Simulation summary

DFT-r2SCAN run on monoclinic rhenium dioxide finished: second-order elastic constant C44 = 183 GPa, second-order elastic constant C55 = 117 GPa, second-order elastic constant C66 = 247 GPa, second-order elastic constant C15 = 32.3 GPa, second-order elastic constant C25 = -42.8 GPa, second-order elastic constant C35 = 35.1 GPa
r²SCAN+rVV10 run on C9H7AgBF4N7 (space group P21/m) finished: second-order elastic constant C11 = 30.3 GPa, second-order elastic constant C12 = 24.1 GPa, second-order elastic constant C13 = 16.6 GPa, second-order elastic constant C22 = 56.7 GPa, second-order elastic constant C23 = 11.3 GPa, second-order elastic constant C33 = 26.3 GPa
DFT-r2SCAN run on Zr3N2 (space group R-3m) finished: second-order elastic constant C11 = 383 GPa, second-order elastic constant C12 = 93.5 GPa, second-order elastic constant C13 = 113 GPa, second-order elastic constant C33 = 358 GPa, second-order elastic constant C44 = 79.5 GPa, second-order elastic constant C14 = -36.8 GPa
DFT-r2SCAN run on CaAgGaF6 (space group P-31c) finished: second-order elastic constant C11 = 108 GPa, second-order elastic constant C12 = 72.5 GPa, second-order elastic constant C13 = 36.3 GPa, second-order elastic constant C33 = 37.6 GPa, second-order elastic constant C44 = 13.2 GPa, second-order elastic constant C15 = 4.3 GPa
DFT-r2SCAN run on Ag3P11 (space group Cm) finished: second-order elastic constant C46 = 0.6 GPa
DFT-r2SCAN run on ZrFe4Ge2 (space group Pnnm) finished: second-order elastic constant C44 = 57.8 GPa, second-order elastic constant C55 = 105 GPa, second-order elastic constant C66 = 69.9 GPa
DFT-r2SCAN run on La5B2N6 (space group C2/m) finished: second-order elastic constant C46 = 1.6 GPa
DFT-r2SCAN run on Y3RuO7 (space group C2221) finished: second-order elastic constant C11 = 169 GPa, second-order elastic constant C12 = 78.9 GPa, second-order elastic constant C13 = 113 GPa, second-order elastic constant C22 = 287 GPa, second-order elastic constant C23 = 120 GPa, second-order elastic constant C33 = 319 GPa
r²SCAN+rVV10 run on CrSnS3 (space group R-3) finished: second-order elastic constant C15 = 0.9 GPa
r²SCAN+rVV10 run on La4SiTe3 (space group P2/c) finished: second-order elastic constant C11 = 98.8 GPa, second-order elastic constant C12 = 31.1 GPa, second-order elastic constant C13 = 47.0 GPa, second-order elastic constant C22 = 97.9 GPa, second-order elastic constant C23 = 45.4 GPa, second-order elastic constant C33 = 83.4 GPa
DFT-r2SCAN run on Mg2RhAu6 (space group C2/m) finished: second-order elastic constant C46 = 3.0 GPa
r²SCAN+rVV10 run on Rb2(OH)Br (space group P21/m) finished: second-order elastic constant C44 = 18.1 GPa, second-order elastic constant C55 = 6.5 GPa, second-order elastic constant C66 = 4.7 GPa, second-order elastic constant C15 = 2.0 GPa, second-order elastic constant C25 = -2.5 GPa, second-order elastic constant C35 = -3.6 GPa
DFT-r2SCAN run on CsHIF7 (space group P-1) finished: second-order elastic constant C24 = 0.3 GPa, second-order elastic constant C25 = 1.4 GPa, second-order elastic constant C26 = -1.9 GPa, second-order elastic constant C34 = 1.3 GPa, second-order elastic constant C35 = 0.1 GPa, second-order elastic constant C36 = 0.1 GPa
DFT-r2SCAN run on La2Ni4PdGa3 (space group P-4m2) finished: second-order elastic constant C11 = 148 GPa, second-order elastic constant C12 = 71.8 GPa, second-order elastic constant C13 = 106 GPa, second-order elastic constant C33 = 132 GPa, second-order elastic constant C44 = 39.2 GPa, second-order elastic constant C66 = 15.8 GPa
DFT-r2SCAN run on MgPtZn (space group Imma) finished: second-order elastic constant C11 = 189 GPa, second-order elastic constant C12 = 50.0 GPa, second-order elastic constant C13 = 105 GPa, second-order elastic constant C22 = 291 GPa, second-order elastic constant C23 = 87.2 GPa, second-order elastic constant C33 = 201 GPa
r²SCAN+rVV10 run on RbCu2TaSe4 (space group Ama2) finished: second-order elastic constant C44 = 14.8 GPa, second-order elastic constant C55 = 12.1 GPa, second-order elastic constant C66 = 4.2 GPa
DFT-r2SCAN run on TiW3P4 (space group Pm) finished: second-order elastic constant C44 = 95.8 GPa, second-order elastic constant C55 = 180 GPa, second-order elastic constant C66 = 173 GPa, second-order elastic constant C15 = -4.1 GPa, second-order elastic constant C25 = -2.0 GPa, second-order elastic constant C35 = 1.7 GPa
DFT-r2SCAN run on Y3CuGeS7 (space group P63) finished: second-order elastic constant C11 = 130 GPa, second-order elastic constant C12 = 41.7 GPa, second-order elastic constant C13 = 54.3 GPa, second-order elastic constant C33 = 65.0 GPa, second-order elastic constant C44 = 39.9 GPa
DFT-r2SCAN run on MgPd8Te2 (space group C2/m) finished: second-order elastic constant C44 = 52.3 GPa, second-order elastic constant C55 = 20.2 GPa, second-order elastic constant C66 = 38.6 GPa, second-order elastic constant C15 = -1.7 GPa, second-order elastic constant C25 = 2.0 GPa, second-order elastic constant C35 = 14.9 GPa
DFT-r2SCAN run on Y2Zn3Al (space group Cm) finished: second-order elastic constant C46 = 8.4 GPa
DFT-r2SCAN run on Li2ZnGeO4 (space group Pc) finished: second-order elastic constant C11 = 158 GPa, second-order elastic constant C12 = 55.3 GPa, second-order elastic constant C13 = 53.2 GPa, second-order elastic constant C22 = 167 GPa, second-order elastic constant C23 = 69.3 GPa, second-order elastic constant C33 = 139 GPa
DFT-r2SCAN run on YbHgSn (space group P63mc) finished: second-order elastic constant C11 = 94.0 GPa, second-order elastic constant C12 = 62.1 GPa, second-order elastic constant C13 = 29.9 GPa, second-order elastic constant C33 = 72.7 GPa, second-order elastic constant C44 = 37.0 GPa
DFT-r2SCAN run on Hf2TiNiCu2Al3 (space group Amm2) finished: second-order elastic constant C44 = 74.1 GPa, second-order elastic constant C55 = 114 GPa, second-order elastic constant C66 = 125 GPa
DFT-r2SCAN run on Ba2CuAu3 (space group Fmmm) finished: second-order elastic constant C11 = 56.4 GPa, second-order elastic constant C12 = 33.3 GPa, second-order elastic constant C13 = 33.2 GPa, second-order elastic constant C22 = 88.9 GPa, second-order elastic constant C23 = 53.7 GPa, second-order elastic constant C33 = 90.2 GPa
DFT-r2SCAN run on Ti4GaC2Bi (space group P-6m2) finished: second-order elastic constant C11 = 273 GPa, second-order elastic constant C12 = 97.2 GPa, second-order elastic constant C13 = 62.4 GPa, second-order elastic constant C33 = 237 GPa, second-order elastic constant C44 = 81.5 GPa
DFT-r2SCAN run on Y3Pd7 (space group C2/m) finished: second-order elastic constant C44 = 54.3 GPa, second-order elastic constant C55 = 37.9 GPa, second-order elastic constant C66 = 60.5 GPa, second-order elastic constant C15 = 12.0 GPa, second-order elastic constant C25 = 12.2 GPa, second-order elastic constant C35 = -12.3 GPa
r²SCAN+rVV10 run on C7H8S (space group P21/c) finished: second-order elastic constant C11 = 18.2 GPa, second-order elastic constant C12 = 8.0 GPa, second-order elastic constant C13 = 6.8 GPa, second-order elastic constant C22 = 16.5 GPa, second-order elastic constant C23 = 5.7 GPa, second-order elastic constant C33 = 26.7 GPa
DFT-r2SCAN run on Sc2Mo3Ge4 (space group Pnma) finished: second-order elastic constant C11 = 291 GPa, second-order elastic constant C12 = 86.2 GPa, second-order elastic constant C13 = 99.5 GPa, second-order elastic constant C22 = 302 GPa, second-order elastic constant C23 = 110 GPa, second-order elastic constant C33 = 278 GPa
r²SCAN+U run on MgMnF4 (space group C2/c) finished: second-order elastic constant C11 = 141 GPa, second-order elastic constant C12 = 39.8 GPa, second-order elastic constant C13 = 86.6 GPa, second-order elastic constant C22 = 116 GPa, second-order elastic constant C23 = 71.5 GPa, second-order elastic constant C33 = 165 GPa
DFT-r2SCAN run on ScVAu4 (space group P4/mmm) finished: second-order elastic constant C11 = 163 GPa, second-order elastic constant C12 = 133 GPa, second-order elastic constant C13 = 102 GPa, second-order elastic constant C33 = 251 GPa, second-order elastic constant C44 = 67.7 GPa, second-order elastic constant C66 = 101 GPa
DFT-r2SCAN run on KEuP3O9 (space group P-6c2) finished: second-order elastic constant C11 = 59.5 GPa, second-order elastic constant C12 = 26.4 GPa, second-order elastic constant C13 = 32.8 GPa, second-order elastic constant C33 = 62.5 GPa, second-order elastic constant C44 = 8.2 GPa
DFT-r2SCAN run on Na2BaCuV2O8 (space group C2/c) finished: second-order elastic constant C44 = 29.2 GPa, second-order elastic constant C55 = 34.8 GPa, second-order elastic constant C66 = 35.5 GPa, second-order elastic constant C15 = -1.1 GPa, second-order elastic constant C25 = 9.9 GPa, second-order elastic constant C35 = 8.9 GPa